First-principles data

IrLu₂SiTe (space group R3m)
functional: r2SCAN, from the Fermi surface
directionally averaged Drude plasma energy: 3.40 eV

potassium tin oxide (K₂Sn₂O₃) (space group I2₁3)
functional: evGW0
calculated bandgap energy: 2.39 eV

potassium copper sulfide (KCuS) (space group Pnma), element: Cu
functional: harmonic phonons in HSE06 (as a correction to r2SCAN's)
wavenumber of the lowest-lying q = 0 optical phonon at the HSE06 level (negative for an unstable mode): 28 cm⁻¹
highest zone-centre mode wavenumber from HSE06 neglecting LO/TO splitting: 412 cm⁻¹
lowest phonon frequency at cell-doubling wavevectors (HSE06, negative if imaginary): 20 cm⁻¹
HSE06 most negative phonon frequency (0 if no imaginary modes): 0 cm⁻¹
maximum phonon frequency (HSE06): 420 cm⁻¹
⟨ω_ph⟩ (HSE06): 155 cm⁻¹

KPd3Bi2Te2 (space group P-3m1)
functional: r2SCAN+rVV10
spin polarization of the current (negative for minority spin): 0.0 %
√⟨v_F²⟩: 5.49 10⁵ m/s
lowest plasma frequency ω_p along any direction: 0.43 eV
ρλ product: 35.7 10⁻¹⁶ Ω m²
product of bulk resistivity and mean free path along the most favourable axis: 24.1 10⁻¹⁶ Ω m²
largest principal plasma frequency: 3.41 eV

Ga₂Se₂S (space group Imm2)
functional: HSE06 hybrid DFT
ΔH_f: -0.72 eV atom⁻¹

lithium gold germanide (LiAuGe) (space group F4̄3m)
functional: DFT (PBE)
ΔH_f: -0.31 eV atom⁻¹

pyrite-type lead dioxide
functional: r2SCAN meta-GGA
total magnetic moment per atom: 0.00 Bohr magnetons per atom

ZnRb₂SiTe₄ (space group I4̄2m)
functional: r2SCAN meta-GGA
total magnetic moment per atom: 0.00 Bohr magnetons per atom